Calculated properties

At the r2SCAN meta-GGA level, Hf3Ni3Sb4 (I-43d) shows a density ρ of 10.76 g/cc, an E_hull (compound itself excluded from the hull) of 47 meV/atom and a crystal binding energy relative to isolated atoms of 4.93 eV/atom. At the r2SCAN meta-GGA level, OsBe (P-6m2) shows a total magnetic moment per atom of 0.00 μB per atom.